Simulation summary

crystal	case	functional	remark	log10 of the uptake rate ratio of Cu(111) to HfO2 at 150 °C	log10 of the uptake rate ratio of Cu(111) to HfO2 at 250 °C
bare Cu(111) versus amorphous HfO2 with 6.7 OH per nm²	initial uptake of (cyclopentadienyl)tris(dimethylamido)hafnium after the inhibitor butanethiol (100 Pa; a layer with a one-molecule gap in each cell wherever it stays), precursor at 10 Pa	transition-state theory on r²SCAN+rVV10 (no better than guessing on published processes)	this method missed its lab check on sticking probabilities; first steps on ideal surfaces, not a film's selectivity; one patch of a glass that a learned potential made; this approach missed its lab check on selectivity; uptake on Cu(111) is rough; uptake on HfO2 is rough	-30.2	-23.7